| formula | symmetry | case | observed | functional | remark | formation energy per atom [eV per atom] |
|---|---|---|---|---|---|---|
| TaS2 | Fmm2 | started as Fmm2 | TaS2 (phase not stated): formation enthalpy -354 kJ/mol, or -1.223 eV/atom (298.15 K) | RPA@r²SCAN | - | -1.2 |
| trigonal intermetallic PtCu$_2$ | P$\bar{3}$m1 | - | - | RPA@PBEsol | doubtful: it includes the strain energy of another functional's geometry | -0.1 |
| tetragonal La$_4$SbS$_7$ | P$\bar{4}$m2 | - | - | HSE06 | - | -1.9 |
| Zn3PbHg2S6 | P1 | - | - | AM05 | doubtful: it includes the strain energy of another functional's geometry | -0.4 |
| orthorhombic intermetallic VMnIrAu | Pmmm | - | - | r²SCAN+rVV10 | doubtful | -0.4 |
| monoclinic AlGaBSb$_3$ | Cm | - | - | LDA | - | 0.1 |
| monoclinic La$_2$Cr$_2$C$_3$ (lanthanum chromium carbide) | C2/m | - | - | GAM | - | 0.3 |
| tetragonal Al$_4$Bi$_3$Sb (aluminum bismuth antimonide) | I4mm | - | - | HSE06 | doubtful: it relaxed to a cell whose proportions differ from the given one's by over 8% | 0.0 |
| tetragonal CaBi$_2$S$_4$ (calcium bismuth sulfide) | I422 | - | - | MACE-MPA-0 (machine-learned potential) | - | -0.6 |
| orthorhombic SrSnS$_3$ (strontium tin sulfide) | Cmcm | - | - | AM05 | doubtful: it includes the strain energy of another functional's geometry | -1.0 |
| tetragonal Sc$_5$GaP$_6$ (scandium gallium phosphide) | P4/mmm | - | - | PET-OMAD-S (machine-learned potential) | - | -1.3 |
| tetragonal Ru$_2$NiPtSi$_2$ (ruthenium nickel platinum silicide) | P4/mmm | - | - | LAK | doubtful: it includes the strain energy of another functional's geometry | -0.3 |